First-principles data

We ran LAK on r2SCAN geometries on a Zn atom (bonded to 4 O; 3.72 Å from the defect) at an O vacancy (charge 0; the missing O was bonded to 1 In, 1 Ga and 1 Zn; nearest metals In at 1.7 Å, Ga at 1.7 Å, Zn at 2.4 Å, Ga at 3.0 Å and Zn at 3.7 Å) in amorphous InGaZnO4 of low density (4.75 g/cm³) (remark: such values missed their lab check; a learned potential made the glass) and found that its nuclear quadrupole coupling constant C_Q of ⁶⁷Zn is 29.9 MHz.
We ran DFT (r2SCAN) on a Zn atom (bonded to 3 O and 1 H; to 4 O without the defect; 1.72 Å from the defect) at an O vacancy holding one H (charge +1; as H on metal; the missing O was bonded to 2 In and 2 Zn; nearest metals Zn at 1.8 Å, Zn at 1.9 Å, In at 2.2 Å, In at 2.6 Å and Ga at 3.4 Å) in a-In–Ga–Zn–O with cation ratio In:Ga:Zn = 2:1:2 (remark: such values missed their lab check; a learned potential made the glass) and found that its nuclear quadrupole coupling constant C_Q of ⁶⁷Zn is -21.8 MHz and its asymmetry parameter of the nuclear quadrupole interaction is 0.77.